DFT results

HSE06+D3 predicts that MgCd3I8 in P63mc, no. 186 has an enthalpy of formation of -0.8 eV/atom.